Simulation summary

We ran PET-MAD-S 1.6 (machine-learned potential) on Sn2CGe (space group R3m) and found that its Hill-averaged shear modulus GH is 35.83 GPa, its Hill-averaged Young's modulus is 91.98 GPa, its elastic stiffness c11 is 115.5 GPa, its elastic stiffness c12 is 39.86 GPa, its elastic stiffness c13 is 43.29 GPa and its elastic stiffness c33 is 161.9 GPa.
When CuAu-I-type Ga2SbAs is calculated with LDA, the Hill-averaged shear modulus GH is 36.66 GPa, the Hill-averaged Young's modulus is 92.47 GPa, the elastic stiffness c11 is 118.8 GPa, the elastic stiffness c12 is 27.75 GPa, the elastic stiffness c13 is 47.07 GPa and the elastic stiffness c33 is 99.17 GPa.
When NaReO4 (space group I41/a) (lattice fixed to that of AgReO4) is calculated with PBE, the Hill-averaged shear modulus GH is 7.50 GPa, the Hill-averaged Young's modulus is 20.20 GPa, the elastic stiffness c11 is 38.30 GPa, the elastic stiffness c12 is 3.11 GPa and the elastic stiffness c13 is 20.42 GPa.
We ran r²SCAN+D4 on In3Sb2As (space group I-4m2) (remark: doubtful) and found that its Hill-averaged shear modulus GH is 22.18 GPa, its Hill-averaged Young's modulus is 57.76 GPa, its elastic stiffness c11 is 81.45 GPa, its elastic stiffness c12 is 27.32 GPa, its elastic stiffness c13 is 37.91 GPa and its elastic stiffness c33 is 68.80 GPa.
We ran PET-OMat-S (machine-learned potential) on In3GaP4 (space group P-43m) and found that its Hill-averaged shear modulus GH is 33.33 GPa, its Hill-averaged Young's modulus is 84.89 GPa, its elastic stiffness c11 is 91.68 GPa, its elastic stiffness c12 is 47.83 GPa, its elastic stiffness c44 is 44.14 GPa and its VRH Poisson's ratio is 0.273.
We ran GFN1-xTB (tight binding) on Si5Ge7 (space group Cm) and found that its Hill-averaged shear modulus GH is 38.63 GPa and its Hill-averaged Young's modulus is 99.26 GPa.
When Cs2ClBr (space group P4mm) is calculated with PET-OMAD-S (machine-learned potential), the Hill-averaged shear modulus GH is 9.58 GPa, the Hill-averaged Young's modulus is 24.10 GPa, the elastic stiffness c11 is 33.27 GPa, the elastic stiffness c12 is 8.16 GPa, the elastic stiffness c13 is 8.25 GPa and the elastic stiffness c33 is 33.69 GPa.
We ran MACE-MPA-0 (machine-learned potential) on Hf3MoC4 (space group Pm-3m) and found that its Hill-averaged shear modulus GH is 208.2 GPa, its Hill-averaged Young's modulus is 511.0 GPa, its elastic stiffness c11 is 639.0 GPa, its elastic stiffness c12 is 148.4 GPa, its elastic stiffness c44 is 186.6 GPa and its VRH Poisson's ratio is 0.227.
We ran PBEsol on MgHg2ZnSe4 (space group Pmm2) and found that its Hill-averaged shear modulus GH is 16.63 GPa, its Hill-averaged Young's modulus is 45.20 GPa, its VRH Poisson's ratio is 0.359, its longitudinal wave velocity of the polycrystalline aggregate is 3.458 km/s, its shear sound speed (polycrystalline) is 1.624 km/s and its Debye temperature (elastic) is 182.4 K.
We ran GFN1-xTB (tight binding) on Co8GeSi7 (space group R3) and found that its Hill-averaged shear modulus GH is 74.17 GPa, its Hill-averaged Young's modulus is 197.0 GPa, its elastic stiffness c11 is 288.5 GPa, its elastic stiffness c12 is 138.5 GPa, its elastic stiffness c13 is 148.3 GPa and its elastic stiffness c33 is 269.9 GPa.
We ran rigid-ion Morse (force field) on MgZn6O7 (space group Cm) and found that its Hill-averaged shear modulus GH is 36.78 GPa, its Hill-averaged Young's modulus is 101.8 GPa, its VRH Poisson's ratio is 0.385, its longitudinal wave velocity of the polycrystalline aggregate is 6.052 km/s, its shear sound speed (polycrystalline) is 2.622 km/s and its Debye temperature (elastic) is 388.2 K.
When Co3Fe (space group Pm-3m) is calculated with MACE-MPA-0 (machine-learned potential), the Hill-averaged shear modulus GH is 47.12 GPa, the Hill-averaged Young's modulus is 127.7 GPa, the elastic stiffness c11 is 164.2 GPa, the elastic stiffness c12 is 137.6 GPa, the elastic stiffness c44 is 101.8 GPa and the VRH Poisson's ratio is 0.355.
When BaCd2P2 (space group P-3m1) (on the lattice of BaCd2As2) is calculated with PBEsol, the Hill-averaged shear modulus GH is 30.55 GPa, the Hill-averaged Young's modulus is 73.31 GPa, the elastic stiffness c11 is 84.38 GPa, the elastic stiffness c12 is 16.21 GPa and the elastic stiffness c13 is 20.98 GPa.
We ran SevenNet-l3i5 (machine-learned potential) on KHgCl3 (space group Pm-3m) and found that its Hill-averaged shear modulus GH is 9.28 GPa, its Hill-averaged Young's modulus is 25.01 GPa, its elastic stiffness c11 is 44.79 GPa, its elastic stiffness c12 is 18.80 GPa, its elastic stiffness c44 is 7.38 GPa and its VRH Poisson's ratio is 0.348.
When Hg4SeTe3 (space group R3m) is calculated with MACE-MPA-0+D3(BJ) (machine-learned potential), the Hill-averaged shear modulus GH is 12.37 GPa, the Hill-averaged Young's modulus is 33.60 GPa, the elastic stiffness c11 is 62.63 GPa, the elastic stiffness c12 is 32.03 GPa, the elastic stiffness c13 is 26.09 GPa and the elastic stiffness c33 is 61.92 GPa.
We ran PBE on Li2PbO2 (space group C2/c) and found that its Hill-averaged shear modulus GH is 11.11 GPa, its Hill-averaged Young's modulus is 30.01 GPa, its VRH Poisson's ratio is 0.350, its longitudinal wave velocity of the polycrystalline aggregate is 2.939 km/s and its shear sound speed (polycrystalline) is 1.411 km/s.
In the lab, unstrained TiN (Fm-3m) shows a Young's modulus of 350 GPa and a Poisson's ratio of 0.19 (polycrystal, 298 K). In the lab, unstrained TiN (cubic, Fm-3m) shows a shear modulus of 192 GPa, a C11 of 625 GPa, a C12 of 171 GPa and a C44 of 163 GPa. We ran MACE-MPA-0 (machine-learned potential) on TiN (space group Fm-3m) (lattice fixed to that of HfN) and found that its Hill-averaged shear modulus GH is 82.73 GPa, its Hill-averaged Young's modulus is 201.1 GPa, its elastic stiffness c11 is 188.3 GPa, its elastic stiffness c12 is 82.45 GPa, its elastic stiffness c44 is 111.6 GPa and its VRH Poisson's ratio is 0.215.
We ran PET-OMat-S (machine-learned potential) on Ba2MnTaO6 (space group P4/mmm) and found that its Hill-averaged shear modulus GH is 81.96 GPa, its Hill-averaged Young's modulus is 201.4 GPa, its elastic stiffness c11 is 288.9 GPa, its elastic stiffness c12 is 77.98 GPa, its elastic stiffness c13 is 78.02 GPa and its elastic stiffness c33 is 137.4 GPa.
When Cr2PAs (space group Pmn21) is calculated with MACE-MPA-0 (machine-learned potential), the Hill-averaged shear modulus GH is 94.55 GPa and the Hill-averaged Young's modulus is 228.1 GPa.
We ran PET-MAD-S 1.6 (machine-learned potential) on ZrHfSiGe (space group Pm) and found that its Hill-averaged shear modulus GH is 76.51 GPa and its Hill-averaged Young's modulus is 191.6 GPa.
We ran SevenNet-l3i5 (machine-learned potential) on Ta3Hf3C2N (space group P3) and found that its Hill-averaged shear modulus GH is 72.14 GPa, its Hill-averaged Young's modulus is 192.7 GPa, its elastic stiffness c11 is 284.2 GPa, its elastic stiffness c12 is 144.9 GPa, its elastic stiffness c13 is 153.3 GPa and its elastic stiffness c33 is 288.6 GPa.
When beta-LiPb is calculated with CHGNet 0.3.0 (machine-learned potential), the Hill-averaged shear modulus GH is 4.19 GPa, the Hill-averaged Young's modulus is 12.05 GPa, the elastic stiffness c11 is 33.10 GPa, the elastic stiffness c12 is 30.98 GPa, the elastic stiffness c44 is 9.47 GPa and the VRH Poisson's ratio is 0.437.
When PbCdSe2 (space group R-3m) is calculated with SevenNet-0 (machine-learned potential), the Hill-averaged shear modulus GH is 20.10 GPa, the Hill-averaged Young's modulus is 53.61 GPa, the elastic stiffness c11 is 74.98 GPa, the elastic stiffness c12 is 41.39 GPa, the elastic stiffness c13 is 42.15 GPa and the elastic stiffness c33 is 82.89 GPa.
When HfZr2NbO8 (space group P-4m2) is calculated with SevenNet-0 (machine-learned potential), the Hill-averaged shear modulus GH is 32.49 GPa, the Hill-averaged Young's modulus is 91.23 GPa, the elastic stiffness c11 is 307.2 GPa, the elastic stiffness c12 is 204.9 GPa, the elastic stiffness c13 is 64.90 GPa and the elastic stiffness c33 is 217.4 GPa.